## CoSrSb [P63/mmc]
DFT-HSE06 results
remark: doubtful: the run may have ended in a false, metastable or unconverged electronic or spin state
V/N: 24.7 Å³/atom

## CoNb15 [Cmmm], +1.6% uniaxial strain along [010]
DFT (LDA) results
computed energy band gap: 0.00 eV

## FeSbO4 [I41md]
DFT-PBEsol results
lattice constant a: 6.535 Å
c-axis lattice parameter: 6.187 Å
calculated density: 6.075 g/cm3
mean distance to the closest neighbouring atom: 1.982 Å
experiment: FeSbO4 (rutile, P42/mnm): density 6 g/cm³ (powder)

## Na3Mn2SbO6 [C2/m]
DFT-PBEsol results
magnetization M: 0.00 μB per atom